Formula, Space group, Case, Functional, Result
Lu2C2O7, C2/m, -, SevenNet-l3i5 (machine-learned potential), lowest optical phonon at the zone centre (negative if imaginary) -178.2 cm⁻¹
trigonal ordered Cd₀.₅Zn₀.₅Te, P3m1, ε_biax = +1.5% in the (0001) plane, LDA, volume 31.0 Å³ per atom
monoclinic AgHgPS₃, Cc, -, r2SCAN, density 5.457 g/cm³; mean distance to the nearest neighbour 2.244 Å; lattice constant a 6.500 Å; lattice constant b 11.19 Å; lattice constant c 7.848 Å; β of the conventional cell 111.8 °
Pb2RuTaO6, P4/mmm, -1% uniaxial strain along [001], MACE-MPA-0 (machine-learned potential), volume 13.4 Å³ per atom